GePdV [P4/nmm]; r2SCAN; atomic volume: 14.9 Å³ per atom
CHf4N2 [I4/mmm]; r2SCAN; atomic volume: 13.5 Å³ per atom
ordered Ge2.5Si1.5C [R3m], +1.5% equibiaxial strain in (0001); PBEsol; (0001) out-of-plane strain: -0.693 %
ordered In0.5Ga0.25Al0.25Sb [P-4m2]; PBE; bulk modulus: 41 GPa